{"compound": "baddeleyite-type hafnium oxide", "system": "vacancy–hydrogen complex (V_Hf–H_i), q = -1, 3-coordinate O site, point group C1", "method": "PBEsol at r²SCAN's lattice", "remark": "the structure may be metastable in r2SCAN; the structure changed as it relaxed", "H-O bond distance at the defect site [Å]": 0.986, "H···O distance from the defect H atom to the nearest acceptor it points toward [Å]": 2.208, "d(O–O) at the defect [Å]": 1.457}
{"compound": "gas-phase dissociation AlMe2(CH2tBu) → AlMe2 + CH2tBu", "method": "B2GP-PLYP-D3(BJ)//ωB97X-D3(BJ)", "remark": "not checked against measurements", "BDE at 0 K [eV]": 3.32}
{"compound": "bare monoclinic ZrO2(-111)", "system": "surface O atom (bonded to 2 Zr, and to Si of the adsorbate; 0.2 Å above the adsorbate-free surface's top heavy atom) beside the adsorbed product of the step SiMe3(NMe2) → SiMe3* + NMe2*, coverage 0.75 per nm²", "method": "HSE06 ΔSCF on r²SCAN+rVV10 geometries", "remark": "its lab check passed, but had no case like this; the product may have lower forms", "O 1s BE (vs. E_vac of the adsorbate-free surface, one-point calibration to experiment) [eV]": 535.87, "O 1s CLS relative to the substrate component [eV]": 0.70}
{"compound": "C6H6O3(aq) ⇌ H⁺(aq) + C6H5O3⁻(aq)", "system": "ligand, in any protonation state: maltolate", "method": "PBE0-D3(BJ)/SMD//B3LYP-D4 with no outer waters and a literature proton hydration energy", "remark": "the same calculation in ωB97M-V/SMD missed its lab check; the method's mean absolute error on like measurements is 3.8 log units", "pKa value at 25 °C": 15.0}
{"compound": "amorphous Si2N2O with 1.7 NH2, 3.4 OH and 3.4 NH per nm²", "system": "C atom (in C5HF6O2, which has no bond to the surface; bonded to O and 2 C; one of 2 alike) of reacted hexafluoroacetylacetone (enol) (split into C5HF6O2 (with no bond to the surface) and H (on N)), coverage 0.85 per nm²", "method": "r²SCAN+rVV10", "remark": "one small patch, and a learned potential made the glass; the surface is metastable, as it has a lower form; other products may be lower", "r(C-O) [Å]": 1.26, "d_min(C–C) [Å]": 1.39, "length of the longest carbon–carbon bond [Å]": 1.54, "Δz above the uppermost heavy atom of the adsorbate-free surface [Å]": 1.2}
{"compound": "amorphous indium gallium zinc oxide with an atomic ratio of In:Ga:Zn = 2:2:1", "system": "O atom (bonded to 2 In and 1 Ga at 1.84 to 2.13 Å), pristine, quenched model 3", "method": "r²SCAN with semicore states", "remark": "such values missed their lab check; a learned potential made the glass", "electric quadrupole coupling constant C_Q of the O-17 nucleus [MHz]": 3.76}
{"compound": "amorphous oxide of In and Zn in the atomic ratio 1:2", "system": "Zn atom (neighbours O at 1.96, 2.00, 2.00 and 2.02 Å; H at 1.76 Å; nearest metal Zn at 2.88 Å; 1.76 Å from the defect) at an O vacancy holding two H (charge +1; as two H on metals; the missing O was bonded to 2 In and 2 Zn; nearest metals Zn at 1.9 Å, In at 2.1 Å, In at 2.3 Å, Zn at 3.0 Å and Zn at 3.4 Å)", "method": "HSE06 on r²SCAN geometries", "remark": "a learned potential made the glass; the isotropic part lacks core polarization; this form is never the stable one in HSE06", "isotropic ⁶⁷Zn hyperfine coupling constant [MHz]": -37.4, "smallest-magnitude principal value of the ⁶⁷Zn hyperfine tensor [MHz]": -20.9, "⁶⁷Zn hyperfine tensor eigenvalue of second-largest magnitude [MHz]": -40.6, "⁶⁷Zn hyperfine tensor eigenvalue of greatest magnitude [MHz]": -50.6}
{"compound": "low quartz (silica)", "system": "vacancy–lithium complex (V_Si–Li_i), charge -2, spin 1/2, about C1 symmetry, nucleus: Si with 4 O at 1.61 to 1.62 Å, 4.21 Å from the atom with the most spin", "method": "DD-PBE0 on HSE06 geometries", "remark": "HSE06, which gave the structure, may spread the hole too far", "∫(ρ↑ − ρ↓) dV over the atom's Voronoi cell [electrons]": 0.001}